substitutional Ti at a site 4.7 Å below the Al(111) surface | rev-vdW-DF2 | Ti height above the topmost atoms of the clean surface: -4.77 angstrom | Δr(Ti) relative to the lattice site: 0.07 angstrom | Ti–Al nearest-neighbour distance: 2.82 angstrom | net Bader charge of Ti: 0.79 e | maximum host-atom displacement: 0.09 angstrom
amorphous InGaZnO4 (cooled at 3 K/ps), Zn atom (bonded to 4 O at 1.87 to 2.09 Å), defect-free, quenched sample 8 | r2SCAN meta-GGA (remark: such values missed their lab check; a learned potential made the glass) | zinc-67 quadrupolar coupling C_Q: 22.7 MHz | quadrupolar asymmetry parameter η_Q: 0.60
In-Ga-Zn oxide (amorphous, 5:1:3 metal atomic ratio), O atom (bonded to 1 In, 1 Ga and 2 Zn at 1.93 to 2.11 Å), non-defective cell, melt-quench realization 3 | r2SCAN meta-GGA (remark: such values missed their lab check; a learned potential made the glass) | ¹⁷O quadrupolar coupling constant C_Q: 3.23 MHz | quadrupolar asymmetry parameter η_Q: 0.10
initially bare TiN(111), ending in Ti, after replacing 1.1 N per nm² by 3 Cl each, removal of one surface atom as Ti(g), 0.93 nm² slab cell | rev-vdW-DF2//r²SCAN+rVV10 (remark: not checked against measurements; an upper bound; its electronic state is in doubt) | removal energy at the easiest site found, with any ligands taken from the surface: 6.45 eV